gallium nitride GaN, nickel interstitial defect, charge +1, spin 1/2, about Cs symmetry, nucleus: Ga with 4 N at 1.90 to 2.10 Å and 1 Ni at 2.31 Å, 2.31 Å from the atom with the most spin, mean of 2 alike by PBEsol on HSE06 geometries (remark: the sign means little, as η is near 1) → nuclear quadrupole coupling constant (NQCC) of gallium-69 33.5 MHz